First-principles data

[r2SCAN] Al₈PdTi₂ [P4/mmm]: formation energy = -0.4 eV per atom
[HSE06] AuLa₁₂Nb₃O₂₈ [Pm]: formation energy = -3.2 eV per atom
[r2SCAN] Al₂La₈N₅SrTh [P4/mmm]: D_calc = 6.32 g/cm^3, atomisation energy per atom = 5.15 eV per atom, total DOS at the Fermi energy = 0.521 per eV per atom
[r2SCAN] As₃KSi₃ (010) surface [Pbam]: ionisation energy = 4.1 eV
[r²SCAN+rVV10] Hg₂In₈S₁₃Se₃Sn [Cm], Agᵢ center: relaxation volume Ω_rel of an interstitial silver atom = 22.6 Å³, net spin moment change of the simulation cell after inserting one silver atom = 0.00 μB
[derived from HSE06, and from the study of doping limits (r²SCAN+rVV10, against HSE06's band edges)] Li₃NaSe₃TeTi [Pnma]: width of the Fermi-level window between the doping limits = 0.87 eV
[r²SCAN+U] MoNi₂O₆ [Pbcn]: B_0 = 142 GPa
[PBEsol] Fe3NiSi4 [R3]: D_calc = 6.52 g/cm^3, energy relative to the most stable decomposition products = 12 meV atom⁻¹, total DOS at the Fermi energy = 0.30 per eV per atom
[r2SCAN] Re₇W [Fm3̄m]: average volume per atom = 15 Å3/atom
[the study of doping limits (r²SCAN, against HSE06's band edges)] CsGaS₂-mC64: p-type doping limit above the VBM = 0.13 eV, n-type doping limit below the CBM = 0.36 eV
[r2SCAN] CaO₃Po (101̄4) surface [R3c]: surface energy per unit area = 0.7 J m⁻²
[r2SCAN] Hg₂STeTi [P3̄m1]: D_calc = 7.71 g/cm^3, energy relative to the most stable decomposition products = 85 meV atom⁻¹, atomisation energy per atom = 2.83 eV per atom, total DOS at the Fermi energy = 0.25 per eV per atom
[r²SCAN+rVV10] Hg4TeS3 [Pmn21]: theoretical band-gap energy = 0.0 eV
[r²SCAN+rVV10] Cs8PdI6 [Pm-3m], (211) surface: surface energy per unit area = 0.2 J m⁻²
[r2SCAN] AcFe₉Si₄ [I4/mcm]: D_calc = 7.21 g/cm^3, energy relative to the most stable decomposition products = 22 meV atom⁻¹, atomisation energy per atom = 4.84 eV per atom, total DOS at the Fermi energy = 0.66 per eV per atom
[r2SCAN] Na2NbAsO6 [Ima2]: net magnetization = 0.0 μB per atom
[DD-RSH-CAM with spin-orbit coupling] F₆Li₃Tl [P2₁/c]: theoretical band-gap energy = 8.8 eV
[r²SCAN+U+rVV10] orthorhombic CuO₂Sr: formation energy = -2.0 eV per atom
[r²SCAN+rVV10] Au [R3̄m]: net magnetization = 0.0 μB per atom
[r²SCAN+rVV10] KTlI4 [I4mm]: D_calc = 4.84 g/cm^3, energy relative to the most stable decomposition products = 31 meV atom⁻¹, atomisation energy per atom = 2.30 eV per atom
[r²SCAN+rVV10] In2SeS2 [R-3m]: average volume per atom = 23 Å3/atom
[r2SCAN] GeO₅W [P4/n]: average volume per atom = 12 Å3/atom
[r2SCAN] Sc5Ir3 [P4/ncc]: B_0 = 113 GPa
[HSE06] CsAlAs2Se5 [P1]: theoretical band-gap energy = 2.5 eV